Computed values

Within r²SCAN, Ti2CH [P3m1, no. 156] (face: (0 0 1)) is found to have a relative area of the {0001} form in the equilibrium morphology of 25 %.

Eu2Ir2Br [P-6m2, no. 187] was studied in r²SCAN, where its relative area of the {0001} form in the equilibrium morphology equals 48 %.

Zr2Be2I [P-6m2, no. 187] (face: (0 0 1)) was studied in r²SCAN, where its relative area of the {0001} form in the equilibrium morphology equals 55 %.